Calculated properties

Task: estimate the HSE06 ΔSCF on r2SCAN+rVV10 geometries result for a C atom (in C4F6; bonded to F and 2 C, and to Si of the surface) of reacted hexafluorobutadiene (turned into C5H3F6 (with CH3 from the slab, on Si)) on CH<sub>3</sub>-functionalized α-cristobalite SiO<sub>2</sub>(101) with 4.9 Si–CH<sub>3</sub> sites/nm² (surface coverage 0.61 nm⁻²) (remark: its lab check passed, but had no case like this; other products may be lower).
Answer: binding energy E<sub>b</sub> of the carbon 1s level with respect to the vacuum level of the surface without adsorbates (calibrated to one measured line) 292.51 eV

Task: estimate the PBE0-D3(BJ) on r2SCAN+rVV10 geometries result for the reaction Zr-O + H2O → Zr-OH + H-O of one molecule with one Zr-O bond in glassy ZrSiO<sub>4</sub> (for cleavage of one 2.02 Å bond chosen for its low final-state energy, with attack on Zr bound to 6 O and the leaving O bridging 3 Zr at 92° and 159° to the cleaved bond) (remark: the same calculation in r2SCAN+rVV10 missed its lab check on reaction energies; a learned potential made the glass; other bonds change too; the search is unsure in glasses with a metal; the attacked bond doesn't fully break).
Answer: reaction energy ΔE referenced to the isolated molecule and the bare glass, negative if favorable -1.47 eV

Q: What does rev-vdW-DF2 give for Al/Co-terminated CoAl(110) with F in a subsurface interstitial position (1.5 F nm⁻², minimum-energy site for 2.15 Å ≤ depth ≤ 4.3 Å)?
A: The vibrational wavenumber of F in the frozen host (lowest of its three modes) is 195 cm-1, the middle of the three vibrational frequencies of F (host atoms fixed) is 253 cm-1 and the wavenumber ν̃ of the highest of three localised fluorine vibrations in a static lattice is 577 cm-1.

Task: estimate the r2SCAN with HSE06 band edges result for Nb<sub>Ge</sub> in Ge (germanium) (using elemental reference phases for the atomic chemical potentials) (remark: an unsure finite-size correction; not checked against measurements).
Answer: formation energy (E<sub>F</sub> = E<sub>g</sub>/2) 3.08 eV and ground-state defect charge for E<sub>F</sub> − E<sub>V</sub> = E<sub>g</sub>/2 0.00 e

Task: estimate the CCSD(T)//ωB97X-D3(BJ) result for the gas-phase dissociation RuMeCl3 → RuCl3 + CH3 (remark: not checked against measurements; some of this molecule's thresholds have a large triples correction; a ground state's spin is unsure).
Answer: D_0 2.06 eV

Task: estimate the rev-vdW-DF2 result for CH3N(CH3)CH2CHCH2 adsorbed on Al-terminated θ-CuAl2(001).
Answer: zero-point energy change on adsorption (ΔZPE) 0.04 eV, net Bader charge of the adsorbate -1.45 e, adsorbate-induced work function change, one adsorbate per 1.46 nm² -0.60 eV and highest adsorbate normal-mode frequency (harmonic approximation) 3035 cm-1

Q: What does rev-vdW-DF2 give for CH<sub>3</sub>/TiN(100), N/Ti-terminated surface (cell cross-section 1.07 nm^2)?
A: The Φ at 6.5 adsorbates per nm² is 5.14 eV, the average Bader charge per adsorbate at a coverage of 6.5 nm⁻² is -0.44 e, the Φ at 7.5 adsorbates per nm² is 5.25 eV, the average Bader charge per adsorbate at a coverage of 7.5 nm⁻² is -0.43 e, the Φ at 8.4 adsorbates per nm² is 5.33 eV and the average Bader charge per adsorbate at a coverage of 8.4 nm⁻² is -0.42 e.

Q: What does ωB97M-V//ωB97X-D3(BJ) give for gaseous SiMe2Br2 (name: dibromodimethylsilane) (remark: not checked against measurements)?
A: The IP_vert is 10.32 eV, the AIE is 9.71 eV, the adiabatic electron affinity is 0.24 eV and the VDE of the anion is 2.21 eV.